Relaxed structures from a DFT study of Co substituting for Ti at the coincidence interface of C54 TiSi2(001) with Ti-terminated TiN(111)

They can include metastable forms and reference structures, such as a clean host or a free molecule. Learned potentials proposed many of the starting structures, and made any amorphous part.

A periodic cell (CoN57Si84Ti117, net moment 2 μB), relaxed in r2SCAN with the first 59 atoms held:
259
Lattice="11.873 4.1324 0 2.3153 12.3972 0 -0.4881 -0.3071 22.7451" pbc="T T T"
N 1.489 0.721 18.71
N 5.993 2.881 18.668
N 3.136 3.07 18.7
N 7.623 5.269 18.695
N 4.684 5.479 18.718
N 9.222 7.666 18.739
N 3.45 8.088 18.72
N 10.833 10.036 18.676
N 7.937 10.29 18.726
N 2.166 10.709 18.737
N 12.441 12.46 18.709
N 9.554 12.662 18.678
N 6.671 12.865 18.701
N 11.152 15.067 18.676
N 10.489 5.062 18.759
N 1.853 5.725 18.753
N 12.097 7.457 18.769
N 6.315 7.886 18.763
N 5.061 10.464 18.775
Ti 6.109 4.567 19.762
Ti 10.93 11.698 19.77
Ti 0.026 -0.016 19.913
Ti 4.564 2.109 19.883
Ti 1.655 2.391 19.912
Ti 8.968 4.285 19.94
Ti 7.717 6.919 19.888
Ti 4.81 7.104 19.927
Ti 12.232 9.164 19.925
Ti 9.324 9.356 19.869
Ti 3.497 9.743 19.923
Ti 8.077 11.992 19.931
Ti 5.141 12.143 19.874
Ti 12.467 14.15 19.894
Ti 9.672 14.332 19.906
Ti 3.227 4.673 19.955
Ti 10.572 6.721 20.025
Ti 1.941 7.447 19.95
Ti 6.492 9.552 20.028
Si 1.203 1.204 22.134
Si 3.486 2.709 22.093
Si 8.522 5.519 22.101
Si 6.182 6.657 22.086
Si 1.659 9.376 22.079
Si 10.833 9.557 22.088
Si 8.543 10.79 22.101
Si 3.856 11.013 22.117
Si 8.488 13.602 22.071
Si 10.798 15.091 22.109
Si 3.765 5.577 22.229
Si 1.316 6.602 22.236
Ti 6.071 3.892 22.257
Ti 1.279 3.96 22.319
Ti 10.782 3.991 22.339
Ti 3.899 8.213 22.34
Ti 8.494 8.15 22.325
Ti 6.212 12.269 22.303
Ti 10.915 12.4 22.256
Si 10.831 6.714 22.496
Si 6.184 9.599 22.482
Ti 5.422 2.249 1.531
Ti 12.558 14.655 1.539
Si 3.079 3.661 1.635
Si 7.862 3.653 1.599
Si 5.365 4.995 1.609
Ti 7.801 6.381 1.627
Si 3.034 9.107 1.642
Ti 10.185 10.518 1.6
Si 3.067 11.894 1.628
Si 12.611 11.915 1.602
Si 5.342 13.268 1.6
Si 10.113 13.263 1.588
Ti 0.706 2.225 1.716
Si 10.128 5.024 1.692
Ti 3.051 6.383 1.687
Si 5.483 7.768 1.708
Si 10.173 7.772 1.725
Si 7.804 9.122 1.725
Si 12.5 9.118 1.684
Ti 5.395 10.54 1.71
Si 7.855 11.868 1.654
Si 5.489 3.627 3.747
Si 10.221 11.928 3.737
Si 7.717 13.268 3.742
Si 12.497 13.279 3.743
Si 0.656 0.83 3.816
Ti 3.074 2.238 3.777
Si 0.727 3.642 3.796
Si 10.24 3.631 3.777
Si 3.04 4.982 3.794
Si 7.767 4.967 3.792
Ti 5.44 6.355 3.799
Ti 10.185 6.374 3.838
Si 3.093 7.774 3.799
Si 7.838 7.758 3.824
Si 5.402 9.123 3.819
Si 10.162 9.151 3.784
Ti 3.04 10.521 3.794
Ti 7.796 10.542 3.826
Ti 12.561 10.539 3.775
Si 5.462 11.944 3.819
Ti 10.143 14.643 3.761
Si 4.339 1.588 5.944
Si 1.852 2.886 5.899
Si 6.579 2.917 5.915
Ti 4.257 4.29 5.923
Ti 9.012 4.311 5.946
Si 1.902 5.711 5.893
Si 4.219 7.058 5.913
Ti 11.37 8.436 5.895
Ti 1.858 8.479 5.902
Si 9.003 9.796 5.892
Si 4.281 9.866 5.912
Si 11.337 11.22 5.882
Ti 4.208 12.571 5.942
Ti 8.992 12.602 5.862
Si 11.403 13.997 5.904
Si 6.673 5.698 5.961
Si 11.433 5.685 5.959
Si 8.95 7.025 5.963
Ti 6.625 8.467 5.956
Si 6.557 11.234 5.996
Si 13.669 15.333 5.952
Si 9.146 11.143 7.908
Ti 1.912 4.281 7.994
Si 1.829 7.064 7.993
Si 11.333 7.085 8.048
Ti 4.256 8.458 8.028
Si 11.398 9.837 7.978
Co 6.481 12.716 7.959
Si 9.078 13.959 8.017
Si 1.972 1.545 8.088
Si 4.223 2.962 8.088
Si 4.276 5.725 8.058
Si 9.058 5.704 8.116
Si 6.557 7.046 8.106
Ti 8.995 8.452 8.088
Si 1.929 9.835 8.098
Si 6.66 9.804 8.075
Si 4.187 11.161 8.069
Ti 11.375 12.592 8.079
Si 11.305 15.316 8.108
Ti 6.6 4.298 8.159
Ti 11.44 4.31 8.163
Si 7.764 11.914 9.741
Si 12.499 9.053 9.959
Ti 0.631 2.229 10.124
Ti 5.567 2.255 10.096
Ti 2.912 6.299 10.101
Ti 10.155 10.505 10.084
Ti 5.51 10.568 10.126
Ti 7.788 6.28 10.2
Si 5.51 7.942 10.227
Si 3.039 8.933 10.225
Ti 12.582 14.74 10.195
Si 2.93 3.52 10.327
Si 7.841 3.587 10.336
Si 10.177 7.867 10.316
Si 3.307 11.829 10.343
Si 12.48 11.944 10.337
Si 10.073 13.101 10.331
Si 5.552 13.36 10.271
Si 10.206 5.048 10.37
Si 5.164 5.141 10.36
Si 7.846 9.143 10.355
Ti 8.069 11.944 12.319
Ti 12.167 9.116 12.404
Ti 4.443 2.148 12.512
Ti 8.992 4.332 12.531
Ti 3.294 4.788 12.516
Ti 10.585 6.673 12.505
Ti 4.842 7.083 12.49
Ti 1.979 7.425 12.508
Ti 6.424 9.493 12.514
Ti 3.56 9.859 12.491
Ti 10.932 11.746 12.53
Ti 5.134 12.146 12.498
Ti 9.687 14.375 12.486
Ti -0.082 0.029 12.553
Ti 1.647 2.395 12.574
Ti 6.192 4.51 12.552
Ti 7.722 6.957 12.646
Ti 9.331 9.309 12.551
Ti 12.556 14.1 12.648
N 6.564 11.208 13.647
N 2.984 1.411 13.724
N 0.116 1.667 13.735
N 4.623 3.817 13.7
N 1.727 4.073 13.662
N 6.219 6.202 13.73
N 3.336 6.444 13.72
N 10.72 8.375 13.702
N 4.933 8.808 13.684
N 2.1 9.054 13.719
N 12.341 10.781 13.664
N 9.427 11.001 13.673
N 3.659 11.465 13.734
N 11.041 13.395 13.732
N 8.169 13.594 13.658
N 7.511 3.594 13.757
N 9.105 6.001 13.755
N 7.827 8.621 13.758
N 12.671 15.784 13.762
Ti 1.489 0.708 14.947
Ti 5.978 2.872 14.913
Ti 3.106 3.097 14.939
Ti 4.728 5.488 14.938
Ti 1.835 5.702 14.905
Ti 12.099 7.461 14.927
Ti 3.453 8.107 14.936
Ti 10.843 10.058 14.901
Ti 7.934 10.285 14.916
Ti 5.064 10.486 14.921
Ti 12.454 12.44 14.943
Ti 9.549 12.662 14.898
Ti 6.674 12.867 14.894
Ti 10.479 5.062 14.964
Ti 7.601 5.271 14.963
Ti 9.222 7.681 14.966
Ti 6.323 7.888 14.96
Ti 2.195 10.706 14.964
Ti 11.171 15.054 14.961
N -0.009 -0.01 16.238
N 4.483 2.142 16.191
N 1.604 2.381 16.222
N 8.992 4.337 16.23
N 6.094 4.543 16.206
N 3.212 4.768 16.206
N 10.609 6.726 16.23
N 7.721 6.945 16.233
N 4.828 7.158 16.224
N 1.957 7.374 16.211
N 12.215 9.119 16.206
N 9.329 9.333 16.21
N 6.444 9.547 16.223
N 3.576 9.764 16.228
N 10.937 11.719 16.191
N 8.051 11.938 16.194
N 5.186 12.152 16.209
N 12.567 14.118 16.225
N 9.669 14.322 16.198
Ti 2.984 1.427 17.485
Ti 0.115 1.661 17.528
Ti 7.49 3.606 17.466
Ti 4.591 3.825 17.468
Ti 1.723 4.048 17.512
Ti 9.108 6 17.52
Ti 6.206 6.224 17.486
Ti 3.334 6.426 17.502
Ti 10.725 8.383 17.503
Ti 7.817 8.603 17.521
Ti 4.951 8.83 17.53
Ti 2.058 9.043 17.499
Ti 12.334 10.777 17.47
Ti 9.436 10.983 17.458
Ti 6.562 11.205 17.505
Ti 3.685 11.435 17.495
Ti 11.06 13.391 17.468
Ti 8.183 13.601 17.465
Ti 12.684 15.789 17.518

A slab (CoN57Si84Ti117, net moment 9.8 μB), relaxed in r2SCAN with the first 59 atoms held:
259
Lattice="11.873 4.1324 0 2.3153 12.3972 0 0 0 33.44" pbc="T T F"
N 5.993 2.881 12.629
N 10.833 10.036 12.637
N 9.554 12.662 12.638
N 11.152 15.067 12.637
N 1.489 0.721 12.671
N 3.136 3.07 12.661
N 10.489 5.062 12.72
N 7.623 5.269 12.656
N 4.684 5.479 12.679
N 1.853 5.725 12.714
N 12.097 7.457 12.729
N 9.222 7.666 12.7
N 6.315 7.886 12.724
N 3.45 8.088 12.681
N 7.937 10.29 12.687
N 5.061 10.464 12.736
N 2.166 10.709 12.698
N 12.441 12.46 12.67
N 6.671 12.865 12.661
Ti 6.109 4.567 13.722
Ti 10.93 11.698 13.731
Ti 4.564 2.109 13.843
Ti 7.717 6.919 13.849
Ti 9.324 9.356 13.83
Ti 5.141 12.143 13.834
Ti 1.655 2.391 13.873
Ti 8.968 4.285 13.901
Ti 3.227 4.673 13.916
Ti 4.81 7.104 13.888
Ti 1.941 7.447 13.91
Ti 12.232 9.164 13.885
Ti 3.497 9.743 13.884
Ti 8.077 11.992 13.892
Ti 2.341 12.381 13.874
Ti 12.467 14.15 13.855
Ti 9.672 14.332 13.866
Ti 10.572 6.721 13.986
Ti 6.492 9.552 13.988
Si 6.182 6.657 16.047
Si 10.833 9.557 16.049
Si 13.532 13.508 16.039
Si 8.488 13.602 16.032
Si 1.203 1.204 16.094
Si 3.486 2.709 16.054
Si 8.522 5.519 16.061
Si 8.543 10.79 16.062
Si 3.856 11.013 16.078
Si 10.798 15.091 16.07
Ti 6.071 3.892 16.218
Si 3.765 5.577 16.19
Si 1.316 6.602 16.196
Ti 10.915 12.4 16.217
Ti 1.279 3.96 16.28
Ti 10.782 3.991 16.3
Ti 3.899 8.213 16.301
Ti 8.494 8.15 16.286
Ti 6.212 12.269 16.264
Si 6.184 9.599 16.443
Si 10.831 6.714 16.457
Ti 4.488 2.155 6.504
Ti 1.608 2.373 6.51
Ti 8.991 4.333 6.506
Ti 6.106 4.551 6.503
Ti 3.222 4.767 6.507
Ti 10.603 6.722 6.513
Ti 7.722 6.941 6.51
Ti 4.84 7.161 6.512
Ti 1.958 7.377 6.51
Ti 12.215 9.114 6.511
Ti 9.335 9.328 6.511
Ti 6.455 9.548 6.514
Ti 3.575 9.77 6.515
Ti 10.95 11.723 6.502
Ti 8.069 11.939 6.505
Ti 5.189 12.158 6.512
Ti 2.312 12.38 6.511
Ti 12.569 14.12 6.505
Ti 9.687 14.336 6.499
N 2.988 1.429 7.669
N 7.487 3.607 7.662
N 4.602 3.824 7.662
N 1.723 4.041 7.671
N 11.983 5.781 7.675
N 9.105 5.998 7.674
N 6.219 6.217 7.67
N 3.337 6.436 7.67
N 10.717 8.386 7.674
N 7.835 8.604 7.674
N 4.955 8.823 7.676
N 2.077 9.044 7.672
N 12.332 10.782 7.669
N 9.449 10.995 7.666
N 6.569 11.213 7.671
N 3.691 11.435 7.677
N 11.066 13.393 7.661
N 8.183 13.608 7.662
N 12.685 15.787 7.67
Ti 1.488 0.704 8.904
Ti 5.984 2.88 8.884
Ti 3.102 3.097 8.897
Ti 10.485 5.057 8.91
Ti 7.602 5.276 8.893
Ti 4.717 5.49 8.892
Ti 1.841 5.707 8.904
Ti 12.099 7.447 8.909
Ti 9.216 7.665 8.908
Ti 6.334 7.882 8.91
Ti 3.455 8.1 8.91
Ti 10.832 10.054 8.895
Ti 7.947 10.27 8.903
Ti 5.069 10.488 8.909
Ti 2.19 10.711 8.903
Ti 12.447 12.45 8.89
Ti 9.565 12.664 8.885
Ti 6.682 12.879 8.895
Ti 11.184 15.062 8.893
N 4.486 2.15 10.164
N 1.604 2.374 10.187
N 8.989 4.336 10.173
N 6.1 4.553 10.16
N 3.214 4.766 10.177
N 10.604 6.72 10.19
N 7.723 6.94 10.186
N 4.831 7.161 10.185
N 1.955 7.378 10.178
N 12.216 9.111 10.184
N 9.33 9.321 10.183
N 6.448 9.542 10.194
N 3.571 9.765 10.191
N 10.947 11.72 10.165
N 8.058 11.936 10.171
N 5.184 12.152 10.183
N 12.565 14.125 10.172
N 9.678 14.332 10.156
N 14.18 16.515 10.19
Ti 7.493 3.609 11.425
Ti 4.593 3.826 11.432
Ti 6.208 6.224 11.443
Ti 12.337 10.777 11.444
Ti 9.438 10.984 11.431
Ti 11.062 13.396 11.428
Ti 8.186 13.605 11.437
Ti 2.983 1.427 11.451
Ti 1.724 4.044 11.482
Ti 11.985 5.787 11.489
Ti 9.107 5.996 11.475
Ti 3.337 6.426 11.472
Ti 10.722 8.378 11.473
Ti 7.82 8.6 11.484
Ti 4.952 8.828 11.498
Ti 2.057 9.044 11.457
Ti 6.563 11.204 11.478
Ti 3.681 11.435 11.461
Ti 12.684 15.79 11.473
Ti 4.93 1.943 18.238
Ti 12.07 14.345 18.239
Si 2.591 3.35 18.343
Si 7.37 3.346 18.296
Si 4.869 4.684 18.314
Ti 7.309 6.072 18.321
Si 2.542 8.796 18.343
Ti 9.693 10.208 18.301
Si 2.58 11.588 18.331
Si 12.117 11.603 18.304
Si 4.854 12.962 18.313
Si 9.621 12.954 18.285
Si 9.634 4.715 18.387
Ti 12.088 6.048 18.428
Ti 2.555 6.071 18.391
Si 4.99 7.457 18.41
Si 9.679 7.462 18.425
Si 7.316 8.81 18.42
Si 12.009 8.807 18.389
Ti 4.905 10.231 18.412
Si 7.356 11.563 18.358
Si 9.715 11.623 20.428
Si 7.229 12.965 20.444
Si 12.006 12.967 20.435
Ti 9.645 14.344 20.444
Si 0.161 0.517 20.534
Ti 2.572 1.943 20.494
Si 4.993 3.321 20.453
Si 2.538 4.675 20.506
Si 7.269 4.661 20.48
Ti 4.941 6.047 20.504
Ti 9.698 6.06 20.527
Si 7.333 7.443 20.506
Si 2.592 7.468 20.497
Si 12.103 7.468 20.511
Si 4.901 8.81 20.511
Si 9.667 8.841 20.48
Ti 2.542 10.207 20.492
Ti 7.295 10.223 20.508
Ti 12.072 10.225 20.477
Si 4.95 11.634 20.516
Si 12.069 15.72 20.466
Si 10.819 10.901 22.546
Si 1.354 2.628 22.644
Si 6.108 2.616 22.619
Ti 3.767 3.994 22.622
Ti 8.522 4.008 22.617
Si 1.403 5.385 22.635
Si 3.71 6.745 22.602
Si 8.463 6.729 22.605
Ti 6.119 8.132 22.63
Ti 10.858 8.124 22.597
Si 3.765 9.54 22.609
Si 8.522 9.511 22.577
Si 6.067 10.894 22.649
Ti 8.488 12.291 22.56
Ti 13.226 12.285 22.604
Si 6.134 13.65 22.622
Si 10.885 13.689 22.551
Si 6.167 5.385 22.656
Si 10.938 5.396 22.666
Ti 3.724 12.281 22.654
Si 13.192 15.028 22.652
Si 8.432 10.868 24.647
Si 3.727 5.404 24.748
Ti 3.74 8.138 24.72
Ti 8.463 8.129 24.69
Si 10.921 9.563 24.652
Ti 10.89 12.288 24.656
Si 8.549 13.613 24.741
Si 10.859 14.991 24.731
Si 1.387 1.275 24.78
Si 3.773 2.61 24.756
Ti 1.351 4.01 24.839
Ti 6.132 3.992 24.845
Si 8.487 5.411 24.751
Si 1.296 6.772 24.755
Si 6.053 6.765 24.79
Si 10.807 6.804 24.779
Si 6.187 9.515 24.776
Si 3.757 10.867 24.767
Ti 6.128 12.279 24.837
Si 13.298 13.643 24.772
Ti 10.906 4.013 24.864
Co 9.677 10.216 26.389
Ti 5.038 1.84 26.841
Si 2.797 3.231 26.901
Si 7.543 3.216 26.866
Si 9.502 4.811 26.883
Si 4.766 4.873 26.893
Ti 2.423 6.064 26.87
Ti 7.317 6.223 26.89
Ti 12.012 6.183 26.866
Si 2.642 8.772 26.949
Si 11.781 8.953 26.891
Ti 5.053 10.201 26.89
Si 2.727 11.406 26.906
Si 11.797 11.435 26.927
Si 7.574 11.478 26.884
Si 9.699 12.676 26.935
Si 4.702 13.056 26.917
Ti 12.036 14.197 26.877
Si 4.807 7.5 26.962
Si 9.662 7.751 26.964
Si 7.568 8.999 26.955

A slab (N57Si84Ti118, net moment 10.5 μB), relaxed in r2SCAN with the first 59 atoms held:
259
Lattice="11.873 4.1324 0 2.3153 12.3972 0 0 0 33.44" pbc="T T F"
N 5.993 2.881 12.629
N 10.833 10.036 12.637
N 9.554 12.662 12.638
N 11.152 15.067 12.637
N 1.489 0.721 12.671
N 3.136 3.07 12.661
N 10.489 5.062 12.72
N 7.623 5.269 12.656
N 4.684 5.479 12.679
N 1.853 5.725 12.714
N 12.097 7.457 12.729
N 9.222 7.666 12.7
N 6.315 7.886 12.724
N 3.45 8.088 12.681
N 7.937 10.29 12.687
N 5.061 10.464 12.736
N 2.166 10.709 12.698
N 12.441 12.46 12.67
N 6.671 12.865 12.661
Ti 6.109 4.567 13.722
Ti 10.93 11.698 13.731
Ti 4.564 2.109 13.843
Ti 7.717 6.919 13.849
Ti 9.324 9.356 13.83
Ti 5.141 12.143 13.834
Ti 1.655 2.391 13.873
Ti 8.968 4.285 13.901
Ti 3.227 4.673 13.916
Ti 4.81 7.104 13.888
Ti 1.941 7.447 13.91
Ti 12.232 9.164 13.885
Ti 3.497 9.743 13.884
Ti 8.077 11.992 13.892
Ti 2.341 12.381 13.874
Ti 12.467 14.15 13.855
Ti 9.672 14.332 13.866
Ti 10.572 6.721 13.986
Ti 6.492 9.552 13.988
Si 6.182 6.657 16.047
Si 10.833 9.557 16.049
Si 13.532 13.508 16.039
Si 8.488 13.602 16.032
Si 1.203 1.204 16.094
Si 3.486 2.709 16.054
Si 8.522 5.519 16.061
Si 8.543 10.79 16.062
Si 3.856 11.013 16.078
Si 10.798 15.091 16.07
Ti 6.071 3.892 16.218
Si 3.765 5.577 16.19
Si 1.316 6.602 16.196
Ti 10.915 12.4 16.217
Ti 1.279 3.96 16.28
Ti 10.782 3.991 16.3
Ti 3.899 8.213 16.301
Ti 8.494 8.15 16.286
Ti 6.212 12.269 16.264
Si 6.184 9.599 16.443
Si 10.831 6.714 16.457
Ti 4.488 2.155 6.504
Ti 1.608 2.373 6.511
Ti 8.991 4.333 6.507
Ti 6.106 4.551 6.503
Ti 3.222 4.767 6.507
Ti 10.603 6.722 6.513
Ti 7.722 6.941 6.51
Ti 4.84 7.161 6.512
Ti 1.958 7.377 6.51
Ti 12.215 9.114 6.511
Ti 9.335 9.328 6.511
Ti 6.455 9.548 6.514
Ti 3.575 9.77 6.515
Ti 10.95 11.723 6.502
Ti 8.069 11.939 6.505
Ti 5.189 12.158 6.512
Ti 2.312 12.38 6.511
Ti 12.569 14.12 6.505
Ti 9.687 14.336 6.499
N 2.988 1.429 7.669
N 7.487 3.607 7.662
N 4.602 3.824 7.663
N 1.723 4.041 7.671
N 11.983 5.781 7.675
N 9.105 5.998 7.674
N 6.219 6.217 7.67
N 3.337 6.436 7.67
N 10.717 8.386 7.674
N 7.835 8.604 7.674
N 4.955 8.823 7.676
N 2.077 9.044 7.673
N 12.332 10.782 7.669
N 9.449 10.995 7.667
N 6.569 11.213 7.671
N 3.691 11.435 7.677
N 11.066 13.393 7.661
N 8.183 13.608 7.662
N 12.685 15.787 7.67
Ti 1.488 0.704 8.904
Ti 5.984 2.88 8.884
Ti 3.102 3.097 8.897
Ti 10.485 5.057 8.91
Ti 7.602 5.276 8.893
Ti 4.717 5.49 8.892
Ti 1.841 5.707 8.904
Ti 12.099 7.447 8.909
Ti 9.216 7.665 8.908
Ti 6.334 7.882 8.91
Ti 3.455 8.1 8.91
Ti 10.832 10.054 8.895
Ti 7.947 10.27 8.903
Ti 5.069 10.488 8.909
Ti 2.19 10.711 8.903
Ti 12.447 12.45 8.89
Ti 9.564 12.664 8.885
Ti 6.682 12.879 8.895
Ti 11.183 15.062 8.893
N 4.486 2.15 10.164
N 1.604 2.374 10.188
N 8.989 4.336 10.173
N 6.1 4.553 10.16
N 3.214 4.766 10.177
N 10.604 6.72 10.19
N 7.723 6.94 10.186
N 4.831 7.161 10.185
N 1.955 7.378 10.178
N 12.216 9.111 10.184
N 9.33 9.321 10.183
N 6.448 9.542 10.194
N 3.571 9.765 10.191
N 10.947 11.72 10.165
N 8.058 11.936 10.171
N 5.184 12.153 10.183
N 12.565 14.125 10.173
N 9.678 14.332 10.156
N 14.18 16.515 10.19
Ti 7.493 3.609 11.426
Ti 4.593 3.826 11.432
Ti 6.208 6.224 11.443
Ti 12.337 10.777 11.444
Ti 9.438 10.984 11.431
Ti 11.062 13.397 11.429
Ti 8.186 13.605 11.437
Ti 2.983 1.427 11.451
Ti 1.724 4.044 11.482
Ti 11.985 5.787 11.489
Ti 9.107 5.997 11.475
Ti 3.337 6.426 11.472
Ti 10.722 8.378 11.473
Ti 7.82 8.6 11.484
Ti 4.952 8.829 11.498
Ti 2.057 9.044 11.457
Ti 6.563 11.204 11.478
Ti 3.681 11.436 11.461
Ti 12.684 15.79 11.473
Ti 4.932 1.941 18.236
Ti 12.07 14.344 18.238
Si 7.369 3.344 18.293
Si 2.592 3.354 18.337
Si 4.872 4.686 18.309
Ti 7.312 6.074 18.321
Si 2.54 8.794 18.337
Ti 9.692 10.207 18.314
Si 2.579 11.589 18.323
Si 12.117 11.601 18.307
Si 9.623 12.95 18.289
Si 4.858 12.964 18.303
Si 9.64 4.723 18.386
Ti 2.557 6.072 18.389
Ti 12.092 6.055 18.427
Si 4.993 7.455 18.402
Si 9.686 7.469 18.432
Si 7.312 8.81 18.421
Si 12.008 8.812 18.394
Ti 4.901 10.229 18.406
Si 7.354 11.557 18.359
Si 4.995 3.32 20.439
Si 7.247 12.96 20.44
Si 12.005 12.965 20.435
Ti 9.652 14.345 20.444
Si 0.165 0.52 20.517
Ti 2.57 1.946 20.477
Si 2.531 4.679 20.501
Si 7.273 4.664 20.475
Ti 4.941 6.049 20.496
Ti 9.69 6.067 20.535
Si 7.341 7.445 20.513
Si 2.589 7.469 20.492
Si 12.094 7.476 20.518
Si 4.909 8.806 20.499
Si 9.657 8.838 20.514
Ti 2.546 10.206 20.478
Ti 7.314 10.214 20.514
Ti 12.066 10.226 20.489
Si 4.955 11.634 20.494
Si 9.723 11.624 20.454
Si 12.067 15.72 20.455
Si 1.36 2.623 22.641
Si 6.123 2.63 22.61
Ti 3.772 4.003 22.604
Ti 8.529 4.013 22.602
Si 1.402 5.383 22.636
Si 6.178 5.391 22.63
Si 10.943 5.39 22.634
Si 3.709 6.746 22.589
Si 8.463 6.759 22.642
Ti 6.111 8.133 22.625
Ti 10.871 8.137 22.632
Si 3.76 9.526 22.594
Si 8.519 9.52 22.647
Si 6.067 10.89 22.596
Si 10.819 10.882 22.579
Ti 3.733 12.28 22.628
Ti 8.475 12.278 22.592
Ti 13.225 12.277 22.601
Si 6.138 13.672 22.572
Si 10.884 13.671 22.559
Si 13.19 15.025 22.617
Si 3.795 2.605 24.72
Si 3.731 5.408 24.724
Si 8.53 5.394 24.748
Ti 3.722 8.128 24.719
Si 6.121 9.561 24.737
Si 10.842 9.56 24.733
Si 3.721 10.854 24.736
Ti 6.119 12.289 24.713
Ti 10.858 12.278 24.698
Si 8.55 13.652 24.74
Si 13.292 13.659 24.749
Si 10.868 14.991 24.712
Si 1.469 1.247 24.772
Ti 1.375 4.004 24.839
Ti 6.151 4.012 24.826
Ti 10.918 4.014 24.806
Si 10.872 6.744 24.759
Si 1.296 6.769 24.753
Si 6.056 6.768 24.767
Ti 8.481 8.131 24.825
Si 8.422 10.897 24.757
Ti 7.267 6.07 26.843
Ti 5.062 1.966 26.854
Si 2.787 3.195 26.865
Si 7.541 3.192 26.854
Si 4.752 4.82 26.869
Si 9.546 4.763 26.896
Ti 2.47 6.051 26.858
Ti 12.141 6.076 26.854
Si 9.868 7.376 26.905
Si 4.875 7.487 26.923
Si 2.561 8.756 26.894
Si 7.116 8.847 26.855
Si 11.86 8.965 26.875
Ti 4.915 10.206 26.915
Ti 9.591 10.2 26.881
Si 2.713 11.578 26.851
Si 7.265 11.661 26.899
Si 11.973 11.658 26.916
Si 4.977 12.919 26.926
Si 9.738 12.896 26.91
Ti 12.118 14.351 26.874
